SiGeO₄ [P1]
functional: MACE-MPA-0 (machine-learned potential)
mixing energy relative to SiO₂ and GeO₂ in the P1 structure: 8.010 meV/atom

Si₃GeO₈ [P1]
functional: MACE-MPA-0 (machine-learned potential)
mixing energy relative to SiO₂ and GeO₂ in the P1 structure: 4.910 meV/atom